tetragonal ZrAu₅Ag₂ (I4/mmm) was studied in r²SCAN, where its DOS near E_F (about ±0.2 eV) equals 0.321 states/eV per atom.
TaCu3 (Fm-3m) was studied in PBEsol+SOC, where its ΔE_f equals 0.10 eV/atom.
Within HSEsol, La2Er2In2O (I4/mmm) is found to have a spin polarisation near the Fermi level of -15.24 % and a maximum local spin moment of 2.995 Bohr magnetons.
cubic NaVN₂ (Fd3̄m) was studied in r²SCAN, where its average volume per atom equals 17.1 A^3/atom.